compound & symmetry & case & functional & formation energy [eV] \\
\hline
calcium technetium fluoride CaTcF6 & Fm-3m & neutral point defect V_Tc, 32-atom supercell, referenced to the pure elements & DFT (PBEsol) & 11.11 \\